Within mBEEF, BaSrW2O8 [I-4] is found to have an energy of mixing ΔE_mix (reference states: BaWO4 and SrWO4, both in space group I41/a) of 8.475 meV atom⁻¹.